First-principles data

Formula, Symmetry, Functional, Cell volume per atom [A^3/atom]
NaLaC₂O₆, Pmc2₁, PBE, 15
RbSbF6, Fm-3m, PBE, 27